First-principles data

According to r²SCAN, an O atom (bonded to 2 Ga and 1 Zn; 3.16 Å from the defect) at interstitial H (charge +1; as a hydroxyl; nearest metals Ga at 2.3 Å, Ga at 2.6 Å, In at 2.8 Å, In at 3.1 Å and In at 3.1 Å) in melt-quenched amorphous InGaZnO4 (quench rate 3 K/ps) (remark: such values missed their lab check; a learned potential made the glass) has a quadrupole coupling C_Q of ¹⁷O of 4.37 MHz and a field-gradient asymmetry η of 0.35.